* Tl3NdPm2Te6 [#12]: r2SCAN+rVV10 hole mass (normal to the ab plane) 0.19 m_e, hole mass (along b) 0.25 m_e, hole mass (along a) 0.25 m_e